Calculated properties

gaseous bis(tert-butylimido)bis(dimethylamido)molybdenum (Mo(NtBu)2(NMe2)2), N atom (bonded to 2 C and Mo; one of 2 alike), isolated molecule by r2SCAN ΔSCF on r2SCAN+rVV10 geometries (remark: its lab check passed, but lacked some of these elements) -> N 1s core-electron binding energy (CEBE) relative to vacuum after calibration to a single measured line 403.06 eV, XPS chemical shift of N 1s vs. N bonded to 3 H in NH3(g) -2.46 eV, initial-state contribution to the N 1s core-level shift relative to N bonded to 3 H in gas-phase NH3 0.16 eV, N 1s BE shift due to final-state effects, referenced to N with 3 bonded H neighbors in NH3 vapor -2.62 eV
electron-induced dipolar dissociation of gaseous TeO2Br into O⁻ and TeOBr⁺ by PBE0-D3(BJ)//ωB97X-D3(BJ) (remark: not checked against measurements) -> reaction threshold energy from thermochemistry at 0 K 10.07 eV
dizirconium silicide (I4/mcm), stoichiometric compound by RPBE + transition-state theory with r2SCAN vibrations (remark: the same calculation in r2SCAN missed its lab check on diffusion in compounds; a lower path may exist) -> activation energy for net-transport (non-tracer) diffusion of Zr in the basal plane at 300 °C 5.07 eV, lg(D_⊥c/(cm²/s)) of Zr, net-transport non-tracer diffusivity, T = 100 °C -68.6, lg(D_⊥c/(cm²/s)) of Zr, net-transport non-tracer diffusivity, T = 300 °C -44.6, lg(D_⊥c/(cm²/s)) of Zr, net-transport non-tracer diffusivity, T = 400 °C -38.0
amorphous In-Ga-Zn-O (In:Ga:Zn = 1:1:2), Zn atom (bonded to 5 O at 2.03 to 2.09 Å), defect-free quenched configuration #2 by r2SCAN (remark: such values missed their lab check; a learned potential made the glass) -> ⁶⁷Zn quadrupole coupling constant (C_Q) 18.0 MHz, asymmetry parameter η of the electric field gradient tensor 0.29
MgO (Fm-3m), Pt on Mg's site, charge +2 by HSE06 -> onsite force constant Φ_ii of the platinum atom along any direction 46.7 eV/Å²
zinc blende ZnTe, B substitutional on Te by r2SCAN+rVV10 with HSE06 band edges (remark: a further charge may be stable) -> highest stable defect charge state 0.00 e, lowest stable charge state q -3 e
one He atom on free-standing pristine monolayer InSe, at the bottom of the physisorption potential well by r2SCAN+rVV10 -> computed Γ–Γ electronic gap with 64 membrane atoms per supercell 2.14 eV
amorphous In-Ga-Zn oxide (In:Ga:Zn = 2:1:1), O atom (bonded to 3 In at 2.09 to 2.22 Å), defect-free, quenched sample 5 by HSE06 on r2SCAN geometries (remark: such values missed their lab check; a learned potential made the glass) -> electric quadrupole coupling constant C_Q of the O-17 nucleus 4.00 MHz
isolated neutral Ne–Si atom pair, lowest electronic state found, head-on collision, vs. center-of-mass energy by scalar-relativistic ωB97M-V (remark: not checked against measurements) -> r_min at 1000 eV 0.3416 angstrom, r_min at 3000 eV 0.2086 angstrom
isolated neutral Sr–Sb atom pair, lowest-energy electronic solution found, vs. two non-interacting atoms by scalar-relativistic LDA (remark: not checked against measurements) -> E_int at R = 0.3 Å 11305.8 eV, E_int at R = 0.35 Å 7752.7 eV, E_int at R = 0.4 Å 5363.1 eV, E_int at R = 0.45 Å 3804.6 eV, E_int at R = 0.5 Å 2796.1 eV, E_int at R = 0.6 Å 1619.9 eV
mono-H-terminated Si(100)-(2×1) (one H bonded to each dimer atom), etch step (*Si)2Si(OH)2 + H2O(g) + NH3(g) → (*Si)Si(OH)3 + *SiH + NH3(g) (H2O breaking the Si-Si back bond, with NH3 as the proton's relay; once the site has reacted with 1 H2O), in-plane supercell area: 1.18 nm2 by r2SCAN+rVV10 -> new silicon–oxygen bond length in the product 1.64 angstrom, new silicon–hydrogen bond length in the product 1.49 angstrom
TiN(111) with a full O layer on the sites of the next N layer and one third of the O terminated by H, versus amorphous SiO2 (4.1 OH/nm²), initial uptake of MoCl5 with no inhibitor, precursor pressure of 10 Pa by transition-state theory on rev-vdW-DF2//r2SCAN+rVV10 (no better than guessing on published processes) (remark: this method missed its lab check on sticking probabilities; first steps on ideal surfaces, not a film's selectivity; one patch of a glass that a learned potential made; the slab has a lower form; this approach missed its lab check on selectivity; uptake on SiO2 may be too low) -> log₁₀ of the uptake-rate ratio of oxidized TiN to SiO2 at 250 °C 2.0, log₁₀ of the uptake-rate ratio of oxidized TiN to SiO2 at 400 °C 2.5, log₁₀ of the uptake-rate ratio of oxidized TiN to SiO2 at 550 °C 2.8
gas-phase dissociative electron attachment e⁻ + P(NMe2) → P + NMe2⁻ by CCSD(T)//ωB97X-D3(BJ) (remark: not checked against measurements; spin-contaminated) -> reaction threshold energy from thermochemistry at 0 K 2.26 eV
gas-phase dissociative electron attachment e⁻ + BH2(OtBu) → BH(OtBu) + H⁻ by ωB97M-V//ωB97X-D3(BJ) (remark: not checked against measurements) -> reaction threshold energy from thermochemistry at 0 K 3.67 eV
amorphous SiO2 surface with an OH density of 4.1 nm⁻², reaction O-H* + AlCl3 → O-AlCl2* + HCl at a full inhibitor layer of (dimethylamino)trimethylsilane (bound by SiMe3(NMe2) + H* → SiC3H9* + C2H7N; 2.8 per nm²), less one molecule per cell,, 1.45 nm² surface unit cell, gas-phase pressure of 10 Pa by transition-state theory on rev-vdW-DF2//r2SCAN+rVV10 (remark: not checked against measurements; one patch of a glass that a learned potential made; the slab has a lower form; with estimated vibrations) -> log₁₀ of the net reaction rate per surface site (s⁻¹) at 150 °C, side reactions ignored 4.3, log₁₀ of the net reaction rate per surface site (s⁻¹) at 250 °C, side reactions ignored 4.3, log₁₀ of the net reaction rate per surface site (s⁻¹) at 350 °C, side reactions ignored 4.1
IGZO (P2/m), complex formed by interstitial H and a Ga vacancy, ordered cation arrangement, net magnetization 1 μB (q = -1), 0 μB (q = -2) by HSE06 + one-dimensional multiphonon theory (remark: one charge is never the lowest (negative U); the carrier changes its orbital on the way; depends on where the coupling is taken; such values missed their lab check badly, and real capture can be far faster) -> direct multiphonon-emission cross section for conduction-band electron capture at 300 K, q = -1 5.3e-20 cm², direct multiphonon-emission cross section for conduction-band electron capture at 150 K, q = -1 8.3e-21 cm², direct multiphonon-emission cross section for conduction-band electron capture at 450 K, q = -1 1.2e-19 cm², electron trapping coefficient at 300 K via direct multiphonon emission, trap charge state -1 prior to capture 1.2e-12 cm³/s, apparent activation energy for thermally activated electron capture, from σ_n(T) near 300 K, capture at charge -1 0.06 eV
isolated neutral N–Sc atom pair, lowest electronic state found, head-on collision, vs. center-of-mass energy by scalar-relativistic MP2 (remark: not checked against measurements; less sure, as one determinant describes the pair poorly) -> r_min at 30 eV 0.927 angstrom
Al (Fm-3m), Hf on Al's site at the top of the slip by 1/6[11-2] on (111) by r2SCAN -> nearest-neighbor distance of Hf on the site nearest the fault plane 2.802 angstrom, shortest interatomic distance to Hf at a site far from the fault 2.854 angstrom, defect relaxation volume away from the fault, in the bulk-like region 7.3 Å^3
parallel-aligned 2L InSe under interlayer sliding from AbbA-BccB to AbbA-CaaC stacking, biaxial strain ε = -1%, site order: bottom to top, uppercase = anion by r2SCAN+rVV10 (remark: not checked against measurements) -> peak shear stress between the layers 284 MPa, single-layer 2D elastic constant C11 62.8 N/m, single-layer 2D elastic constant C12 19.0 N/m
AlBr3 adsorbed on hydroxylated α-Al2O3(0001), with 15.3 bridging OH per nm², coverage 0.73 per nm², intact by r2SCAN+rVV10 -> net atoms-in-molecules (Bader) charge on the adsorbate 0.12 e, ΔE_vac on adsorption 2.10 eV
V_O near the a-SiO2/a-InGaZnO4 interface, model 2, 5.4 Å into the amorphous SiO2 from interface 1, total charge 0, reaction: Si-Si + H2S → Si-SH + H-Si by r2SCAN+rVV10 (remark: one path at one site in one model; an end point may not be fully relaxed; more than one step, with one saddle converged; not checked against measurements) -> relative energy of the transition state (zero: separated neutral site and H2S gas molecule) 1.82 eV
C adlayer on the Rh(111) surface, periodic surface cell of 1.01 square nanometres by rev-vdW-DF2 -> adsorbate formation energy averaged over the layer, 1.0 nm⁻², with chemical potentials set by CH4(g) and H2(g) 1.39 eV, adsorbate formation energy averaged over the layer, 4.0 nm⁻², with chemical potentials set by CH4(g) and H2(g) 1.51 eV, adsorbate formation energy averaged over the layer, 6.0 nm⁻², with chemical potentials set by CH4(g) and H2(g) 1.70 eV, adsorbate formation energy averaged over the layer, 7.9 nm⁻², with chemical potentials set by CH4(g) and H2(g) 1.88 eV, adsorbate formation energy averaged over the layer, 8.9 nm⁻², with chemical potentials set by CH4(g) and H2(g) 2.04 eV, adsorbate formation energy averaged over the layer, 9.9 nm⁻², with chemical potentials set by CH4(g) and H2(g) 2.19 eV
t-ZrO2 (110) slab in vacuum (P42/nmc, 6 cation layers), indexed with a = 3.6 Å, b = 3.6 Å, c = 5.2 Å, coverage of 4 H2O per 26 Å² on each surface by r2SCAN+rVV10 (remark: the same calculation in HSE06 missed its lab check; some molecules are loosely bound and turn easily; sensitive to the arrangement of H; the k-mesh can miss a band edge) -> ionization energy from the bulk VBM averaged over both surfaces 6.71 eV
a-In-Zn-O (cation ratio In:Zn = 1:1), O atom (neighbours Zn at 1.85 Å (which has 3 O), In at 2.09 Å (5 O), Zn at 2.10 Å (4 O), Zn at 2.22 Å (4 O); 2.76 Å from the defect) at an O vacancy (charge 0; the missing O was bonded to 2 In and 3 Zn; nearest metals Zn at 1.7 Å, In at 2.0 Å, Zn at 2.2 Å, Zn at 2.6 Å and In at 2.6 Å) by LAK with a full core hole on r2SCAN geometries (remark: such values missed their lab check; a learned potential made the glass) -> chemical shift of the O K absorption edge onset vs. the same atom with the defect absent 0.00 eV, ΔE_centroid (O K-edge XAS, relative to the same atom without the defect) -0.12 eV